Bi2Sb2STe5 in Cm
functional: r2SCAN+D3(BJ)
unit-cell edge length a: 20.80 Å
unit-cell parameter b: 4.266 Å
unit cell dimension c: 7.395 Å
crystallographic density D_x: 6.789 g/cm³
mean distance to the closest neighbouring atom: 2.947 Å
lattice parameter β (conventional cell): 96.99 deg